DFT results

formula, case, theory, remark, E_seg relative to a substitutional site in bulk Ru (negative if bound) [eV]
Cl atom at the [1-210]-axis symmetric tilt grain boundary on the (10-13) plane of hcp Ru, "one Ru atom replaced by solute per 0.67 nm² of GB, 1.6 Å from the boundary plane", r2SCAN, this method missed its lab check, -0.52